Crystal	System	Method	Remark	Result
originally bare monoclinic HfO2(-111) to which HF has been added at 0.8 per nm²	recoil ejection of Hf from the surface, kick along the outward normal to the Hf atom, which has 6 Hf-O and 1 Hf-F bonds to the surface and lies 1.71 Å below the highest atom, 1.31 nm² cell at 0 K, one trajectory after a recoil of 25.3 eV, the departing fragment being the kicked atoms with any ligands that hung on them, less any that have broken away	r2SCAN molecular dynamics	-	kinetic energy of the departing fragment along the normal (at 10.3 fs) 23.37 eV; kinetic energy of the departing fragment along the normal (at 20.8 fs) 19.57 eV; kinetic energy of the departing fragment along the normal (at 32.8 fs) 15.39 eV; kinetic energy of the departing fragment along the normal (at 44.8 fs) 11.50 eV; kinetic energy of the departing fragment along the normal (at 61.3 fs) 6.88 eV; kinetic energy of the departing fragment along the normal (at 81.92 fs) 3.34 eV
a-SiO2 at a surface coverage of 4.1 OH/nm²	reaction O-H* + O-Ti(C5Me5)(OMe)2* → (O)2Ti(C5Me5)(OMe)* + MeOH (later ligand exchange; following O-H* + Ti(C5Me5)(OMe)3 → O-Ti(C5Me5)(OMe)2* + MeOH; the grafted Ti is bonded to one O of the surface), computational cell spanning 1.45 nm^2	RPBE//r2SCAN+rVV10	not checked against measurements; one patch of a glass that a learned potential made	reaction energy (to the separated products, at the best site found) 0.38 eV